Computed values

| formula | symmetry | method | formation energy [eV per atom] |
|---|---|---|---|
| rhombohedral BAlNAs | R3m, #160 | BEEF-vdW | -0.13 |
| CsNaSe | P-6m2 | MS-B86bl | -1.04 |
| CaCd4Se4Te | Cm | PBEsol | -0.72 |
| cubic Ru$_{4}$Cu$_{3}$NiP$_{4}$ | P$\bar{4}$3m, #215 | HSE06 | -0.40 |